DFT results

Q: What does r2SCAN+rVV10 give for the reaction Hf(acac)3* + F* + Sn(acac)2(g) → Hf(acac)4* + SnF(acac)(g) at a top Hf atom (originally bonded to 6 F) on amorphous HfOF2 model (1.39 nm² supercell) (remark: not checked against measurements; a state may be metastable; crowded by its periodic images; one site of one small amorphous model)?
A: The reaction energy of the ligand's uptake is 0.45 eV.

Q: What does r²SCAN give for a Ga atom (bonded to 4 O; 2.53 Å from the defect) at interstitial H (charge -1; as a hydroxyl; nearest metals Ga at 2.3 Å, Ga at 2.5 Å, Ga at 2.6 Å, Ga at 2.7 Å and Ga at 2.7 Å) in amorphous In-Ga oxide (In:Ga = 1:5) (remark: not checked against measurements; a learned potential made the glass; metals trap two of the electrons, and in HSE06 such forms are almost never as stable as charge +1; includes a lasting rearrangement of the glass; without the cell's charged background, about 0.2 eV higher per unit of positive charge; with the core hole its sign may differ)?
A: The initial-state ΔBE(Ga 1s) vs. the Ga mean in the defect-free film is 0.33 eV and the initial-state Ga 1s core-level binding energy shift relative to the same atom in the defect-free structure is -0.05 eV.

Q: What does rev-vdW-DF2 give for Al on Sn's site in free-standing monolayer SnO (remark: the same atoms are lower as another defect; such values missed their lab check)?
A: The (0/1−) defect level above the top of the valence band is 2.40 eV, the (0/1−) defect level below the bottom of the conduction band is 0.64 eV and the Fermi-level position of the 0/-1 charge-state transition, with the vacuum level as zero is -3.18 eV.

Task: estimate the RPBE on r2SCAN geometries result for Ag migration by the vacancy mechanism in VN in P-6m2 (on V's site, paired with a vacancy of V) (remark: not checked against measurements; a structure wasn't relaxed in its final electronic state; activation energies built on it missed their lab check).
Answer: activation energy for migration within the (001) plane 2.58 eV, upper bound on the 3D migration barrier 2.75 eV and maximum saddle-point energy of the dopant-moving jumps, with the lowest dopant–vacancy pair as zero 1.57 eV

Task: estimate the rev-vdW-DF2 result for a parallel bilayer of CdI2-type ZnI2 in AbC AbC stacking (sites lettered from the bottom, anions in capitals) (remark: not checked against measurements).
Answer: rigid-layer shear mode frequency 12.5 cm^-1 and interlayer breathing mode of rigid layers 24.0 cm^-1

Task: estimate the r²SCAN result for an ordered alloy formed by replacing 1 out of every 16 Ge atoms with Ti in Ge in Fd-3m (charge-neutral Ge15Ti cell with F-43m symmetry, sheared on the (111) plane in the [11-2] direction, remaining stresses relaxed to zero) (remark: on a k-mesh that may miss the band edges).
Answer: computed Eg at a shear strain of 17.5% (highest filled to lowest empty state, 0 if the solute contributes carriers) 0.00 eV, computed Eg at a shear strain of 21% (highest filled to lowest empty state, 0 if the solute contributes carriers) 0.00 eV, computed Eg at a shear strain of 24.5% (highest filled to lowest empty state, 0 if the solute contributes carriers) 0.00 eV and computed Eg at a shear strain of 26.2% (highest filled to lowest empty state, 0 if the solute contributes carriers) 0.00 eV

Task: estimate the TASK on r2SCAN+rVV10 geometries result for 2H-MoS2 (P63/mmc) with N on 1.56% of the S sites (5.8×10²⁰ cm⁻³) (bulk layered crystal, periodic array of neutral dopants, at the undoped r2SCAN+rVV10 lattice, no spin-orbit coupling) (remark: the same calculation in HSE06 missed its lab check; the band edge that is followed isn't the host's outermost in this method).
Answer: computed band gap change of the undoped host at the same hole concentration in a jellium background 0.005 eV

Q: What does rev-vdW-DF2 on r2SCAN+rVV10 geometries give for one Se atom on free-standing graphene with a six-atom hole (one ring) whose 6 rim atoms are replaced by O (at the transition state for passing through)?
A: The net spin magnetisation is 2 μB.